DFT results

* ilmenite-type nickel titanium oxide, Mo$_\text{Ti}$, 7.14% Mo-doped: LDA (remark: not the ground state; doubtful) total spin moment per cell 26 μ_B, largest local magnetic moment (spin contribution) 1.485 μ_B
* tetragonal Cl$_3$CuNa$_2$ (I4/mmm): MACE-MPA-0 (machine-learned potential) compression modulus 25 GPa